## In-Ga-Zn oxide (amorphous, 2:1:1 metal atomic ratio), O atom (bonded to 2 In, 1 Ga and 1 Zn at 1.91 to 2.26 Å), undefected host, quenched structure no. 5
LAK on r²SCAN geometries results
remark: such values missed their lab check; a learned potential made the glass; the sign means little, as η is near 1
quadrupole coupling C_Q of ¹⁷O: -2.26 MHz

## NiCp(NO) adsorbed on Ni(111)
detailed balance with unit sticking on RPBE//rev-vdW-DF2 results
remark: the same calculation in rev-vdW-DF2 missed its lab check on binding energies
log10 of the desorption rate constant in s⁻¹ (200 °C): 11.8
log10 of the desorption rate constant in s⁻¹ (300 °C): 12.7
log10 of the desorption rate constant in s⁻¹ (400 °C): 13.3

## perovskite cell of 8 CaTiO3 units with 1 of its titanium atoms replaced by germanium, sp. gr. P-1, zero-stress lattice held fixed, one domain at 0 K, pseudocubic a, b, c from shortest to longest
PBEsol results
remark: the same calculation in r2SCAN+rVV10 missed its lab check; functionals disagree over twofold along one direction; r2SCAN+rVV10 overestimates undoped CaTiO3's permittivity
mean static permittivity: 293
static permittivity along a: 202
static permittivity along b: 322
static permittivity along c: 355

## non-crystalline In2O3, O atom (bonded to 3 In; 3.85 Å from the defect) at interstitial H (charge +1; as a hydroxyl; nearest metals In at 2.5 Å, In at 2.6 Å, In at 2.7 Å, In at 2.8 Å and In at 3.0 Å)
r²SCAN results
remark: not checked against measurements; a learned potential made the glass; without the cell's charged background, about 0.2 eV higher per unit of positive charge; with the core hole its sign may differ
initial-state O 1s binding-energy shift (relative to its element's mean in the defect-free film): -0.24 eV
initial-state O 1s binding-energy shift (relative to the same atom without the defect): 0.01 eV

## CHC adsorbed on Si-terminated HfSi(210) (axes b < c < a)
optB88-vdW//rev-vdW-DF2 results
remark: the same calculation in rev-vdW-DF2 missed its lab check
formation energy (against CH4(g) and H2(g)): 2.89 eV

## titanium nitride (Fm-3m), B at a vacancy trap on the Ti sublattice
r²SCAN results
remark: not checked against measurements
log10 of the vacancies per host atom needed to trap half of the B (100 °C): -53.4
log10 of the vacancies per host atom needed to trap half of the B (400 °C): -29.7
log10 of the vacancies per host atom needed to trap half of the B (800 °C): -18.7

## o-hafnium oxide (Pca21), interstitial magnesium (Mg_i), Δμi = 0 for all elements, relative to the elemental phases
HSE06 results
remark: a lower state may be missing; not checked against measurements
formation energy with Fermi level in mid gap: 1.05 eV
most stable charge with Fermi level in mid gap: 2 e
formation energy with Fermi level at valence band top (charge +2): -5.02 eV
formation energy with Fermi level at valence band top (charge 0): 4.99 eV

## scission of surface-bound Zn(C2H5)2Cl into surface-bound Zn(C2H5)Cl and C2H5 on Ru(0001)
RPBE//rev-vdW-DF2 results
remark: a reactant or product has no intact minimum; further bonds break past the saddle; the top lies below the separated reactants or products
activation barrier from the adsorbed reactant: -0.04 eV

## gas-phase reaction SnCl3(NHMe) → SnHCl3 + HN=CH2
ωB97M-V//PBE0-D3(BJ) results
remark: not checked against measurements
reaction enthalpy at 298 K: 108.9 kJ/mol
Gibbs energy of reaction at 298 K and 1 bar: 65 kJ/mol
Gibbs energy of reaction at 500 K and 1 bar: 34 kJ/mol
Gibbs energy of reaction at 700 K and 1 bar: 3 kJ/mol

## amorphous SiO2 structure of typical density obtained via bond-switching moves, one Kr atom, guest in the most stable position of one cell, its centre 3.25 Å from the nearest atom of the empty glass, nearest guest–host pair Kr–O at 3.27 Å
PBE0-D3(BJ) on r²SCAN+rVV10 geometries results
remark: not checked against measurements; the glass is a bond-switching model
solution energy (from the free gas, negative if bound): -0.32 eV

## aluminum (Fm-3m), non-close-packed step running along [11-2] on the (111) surface, obtained from the unreconstructed stepped (243) surface with single-layer steps and 8.5 Å terraces
LDA on rescaled PBEsol geometries results
remark: such dipoles came out smaller than the few measured ones
step dipole moment per period (positive if it lowers the work function): -0.091 D

## AlN(10-10) with each surface Al terminated by one F and each surface N by one H, etch step *AlF + *NH + HF(g) + HF(g) → *AlF-F + *NH-H + HF(g) (HF splitting its H-F bond over AlF and NH, with a second HF as the proton's relay), computational cell spanning 0.93 nm² in the surface plane
RPBE//r²SCAN+rVV10 results
remark: not checked against measurements
activation barrier (from the adsorbed state): 2.39 eV
transition-state energy (relative to the separated reactants): 2.12 eV
reverse barrier (from the adsorbed products): 0.44 eV

## clean a-InGaZnO4 slab, reaction AlCl3 → AlCl2* + Cl* (dissociative adsorption), calculated in a cell of 1.16 square nanometers
r²SCAN+rVV10 results
remark: one patch of a glass that a learned potential made; charges from the smooth valence density
Bader charge of the reacting Zn atom at the transition state: 1.23 e
Bader charge of the reacting O atom at the transition state: -1.43 e
Bader charge of the reacting Al atom at the transition state: 2.44 e
Bader charge of the reacting Cl atom at the transition state: -0.67 e

## silver (Fm-3m), ruthenium replacing silver at the intrinsic stacking fault on the (111) plane
r²SCAN results
Bader charge of Ru (on the site nearest the fault plane): 0.01 e
distance from Ru to its nearest atom (on the site nearest the fault plane): 2.875 Å
Bader charge of Ru (far from the fault): 0.04 e
distance from Ru to its nearest atom (far from the fault): 2.875 Å
relaxation volume (far from the fault): -2.8 Å³

## alumina (R-3c), corundum structure
r²SCAN results
Bader charge of O (on the site beside 4 Al): -1.68 e
Bader charge of Al (on the site beside 6 O): 2.52 e

## gas-phase ion-pair formation e⁻ + Rh(hfac)(CO)2 → Rh(CO)2⁺ + hfac⁻ + e⁻, hfac: hexafluoroacetylacetonato
PBE0-D3(BJ)//ωB97X-D3(BJ) results
remark: not checked against measurements; a ground state's spin is unsure
thermochemical threshold energy at 0 K: 8.20 eV

## gas-phase reaction InCl2(OMe) → InHCl2 + HCHO
ωB97M-V//PBE0-D3(BJ) results
remark: not checked against measurements
reaction enthalpy at 298 K: 89.0 kJ/mol
Gibbs energy of reaction at 298 K and 1 bar: 47 kJ/mol
Gibbs energy of reaction at 500 K and 1 bar: 15 kJ/mol
Gibbs energy of reaction at 700 K and 1 bar: -17 kJ/mol

## gas-phase dissociative ionization e⁻ + dmae → CH2NMe2 + HCHO⁺ + 2 e⁻, parent molecule: 2-dimethylaminoethoxyl radical
CCSD(T)//ωB97X-D3(BJ) results
remark: not checked against measurements
thermochemical threshold energy at 0 K: 10.98 eV

## Al3Y (P63/mmc), interstitial Y
RPBE results
remark: the same calculation in r2SCAN missed its lab check on diffusion in compounds; a lower path may exist
migration barrier (in the basal plane): 1.70 eV
activation energy of diffusion, formation plus migration (in the basal plane, stoichiometric crystal at 300 °C): 6.36 eV
migration barrier (along c): 1.43 eV
activation energy of diffusion, formation plus migration (along c, stoichiometric crystal at 300 °C): 6.09 eV
migration barrier counted from the lowest metastable state on its path (along c): 0.65 eV

## formation of SiN(C(CH3)(NCH(CH3)2))(CH(CH3)2)* and Cl* from SiClN(C(CH3)(NCH(CH3)2))(CH(CH3)2)* on the CoSi(100) surface terminated by Co and Si atoms
harmonic transition-state theory on r²SCAN+rVV10//rev-vdW-DF2 results
remark: the same calculation in rev-vdW-DF2 missed its lab check on barriers; the slab's lower magnetic state isn't used
log10 of the forward rate constant in s⁻¹ (200 °C): 9.0
log10 of the forward rate constant in s⁻¹ (300 °C): 9.8
log10 of the forward rate constant in s⁻¹ (400 °C): 10.3
log10 of the backward rate constant in s⁻¹ (300 °C, per site at unit coverages): 10.5

## gas-phase ion-pair dissociation e⁻ + SiH(NCO) → Si(NCO)⁺ + H⁻ + e⁻
r²SCAN-D4//ωB97X-D3(BJ) results
remark: not checked against measurements
thermochemical threshold energy at 0 K: 9.38 eV

## atomic F adsorbed on Ni/Si-terminated NiSi(010) (axes b < a < c)
rev-vdW-DF2 results
shortest bond from adsorbate F to surface Si: 1.63 Å

## splitting of adsorbed CN into adsorbed carbon and adsorbed N on Si-terminated Mo5Si3(110)
harmonic transition-state theory on rev-vdW-DF2 results
remark: this method missed its lab check on barriers
log10 of the forward rate constant in s⁻¹ (200 °C): -8.2
log10 of the forward rate constant in s⁻¹ (300 °C): -4.6
log10 of the forward rate constant in s⁻¹ (400 °C): -2.0
log10 of the backward rate constant in s⁻¹ (300 °C, per site at unit coverages): -3.2

## the gas-phase dissociative ionization e⁻ + SeF4 → SeF3 + F⁺ + 2 e⁻
PBE0-D3(BJ)//ωB97X-D3(BJ) results
remark: not checked against measurements
thermochemical threshold energy at 0 K: 21.18 eV

## near-interfacial V_O center in the Al2O3 (amorphous)/β-Ga2O3(-201) stack, a-Al2O3 side, 5.4 Å from interface 2, site with 3 Al nearest neighbors
r²SCAN results
remark: one site in one model; shallow levels aren't counted; a lower structure may be missing
stable charge across the gap of β-Ga2O3: 2 e

## reaction Rh(C2H4)2Cp(g) + 25/2 N2O(g) → Rh(s) + 2 C2H4(g) + 5 CO2(g) + 25/2 N2(g) + 5/2 H2O(g)
ωB97M-V with measured sublimation enthalpies results
remark: this method missed its lab check
reaction enthalpy at 298 K: -39.31 eV

## 2H-molybdenum disulfide (P63/mmc), substitutional aluminum on the molybdenum site (Al_Mo), dopant-favourable growth limit, (Δμ_Al, Δμ_Mo) = (-3.15, -2.97) eV with respect to the elements
r²SCAN+rVV10 with HSE06 band edges results
remark: the defect may not keep this charge in a larger cell; not checked against measurements
formation energy with Fermi level at valence band top (charge +1): 3.63 eV

## reactant complex of the gas-phase ligand exchange Co(tmeda)Cl2 + AlH3 → CoH(tmeda)Cl + AlH2Cl, quartet; tmeda: tetramethylethylenediamine
ωB97X-D3(BJ) results
Co-Cl distance (bond that the reaction breaks): 2.29 Å
Co-Cl Mayer bond order (bond that the reaction breaks): 0.65
Al-H distance (bond that the reaction breaks): 1.62 Å
Al-H Mayer bond order (bond that the reaction breaks): 0.84
Co-H distance (bond that the reaction forms): 3.63 Å
Co-H Mayer bond order (bond that the reaction forms): 0.00

## gallium nitride, oxygen–fluorine complex (O_N–F_i), charge +1, spin 1/2, about C1 symmetry, nucleus: F with 1 Ga at 1.84 Å, part of the defect, 2.18 Å from the atom with the most spin
r²SCAN on HSE06 geometries results
remark: this charge is never the stable one
net spin on the atom (in its Voronoi cell): 0.064 electrons

## H loss from cyclo[C(C)CHCHCHCH]* to the surface, giving cyclo[C(C)CCHCHCH]* + H*, on Ir(211)
RPBE//rev-vdW-DF2 results
remark: not checked against measurements
reaction energy (each species adsorbed separately): -0.03 eV

## diffusion of the Co self-interstitial in bulk CoSi2
RPBE results
remark: the same calculation in r2SCAN missed its lab check
migration barrier: 2.33 eV

## Sc5Ge3 (P63/mcm), after r2SCAN structural relaxation
HSE06 + Boltzmann transport with a constant mean free path results
remark: not checked against measurements
transverse orbital magnetoresistance Δρ/ρ (averaged over three axes, with field times mean free path at 100 T nm): 1.8 %
transverse orbital magnetoresistance Δρ/ρ (averaged over three axes, with field times mean free path at 1000 T nm): 47 %
longitudinal orbital magnetoresistance Δρ/ρ (averaged over three axes, with field times mean free path at 100 T nm): 0.68 %
longitudinal orbital magnetoresistance Δρ/ρ (averaged over three axes, with field times mean free path at 1000 T nm): 15 %